Calculated properties

Task: estimate the BLYP result for ε-Cu<sub>3</sub>Sn (Pmmn) (-3% uniaxial deformation along [001], cell otherwise fixed).
Answer: DOS within ~0.2 eV of E<sub>F</sub> 0.276 states/eV per atom, strain-induced change in total energy 4.335 meV/atom and uniaxial tensile stress (negative in compression) -3.096 GPa

Q: What does DFT (PBE) give for the lead lanthanum tantalum oxide Pb<sub>2</sub>LaTaO<sub>6</sub> (Amm2)?
A: The V/N is 19 Å^3/atom.

Q: What does DFT (PBE) give for intermetallic MnCuPtGa (F-43m)?
A: The density is 11.19 g/cm³, the mean nearest-neighbor separation is 2.643 Å, the unit cell dimension a is 6.105 Å and the ⟨d<sub>NN</sub>⟩ (Cu site, 8-fold coordination) is 2.643 Å.

Task: estimate the PET-OMat-S (machine-learned potential) result for intermetallic Co<sub>3</sub>Pt<sub>3</sub>Ni<sub>2</sub> (Pmm2).
Answer: frequency of the lowest Γ-point optical mode (negative values denote imaginary frequencies) 52.84 1/cm